{"compound": "chlorine-terminated m-HfO2(-111) with a Cl surface density of 9.2 nm⁻²", "system": "reaction Hf(hfac)* + Cl* + Hhfac(g) → Hf(hfac)2* + HCl(g) at a top Hf atom (originally bonded to 4 O and 3 Cl), 1.31 nm² supercell", "method": "HSE06-D3(BJ)//r2SCAN+rVV10", "remark": "not checked against measurements; includes the strain of a crowded layer; may include a rearrangement of the surface", "energy of reaction for ligand uptake [eV]": -0.22}